First-principles data

Ti₆RuAlC₄ in #187
functional: LAK
remark: doubtful: it includes the strain energy of another functional's geometry
E_form: -0.80 eV/atom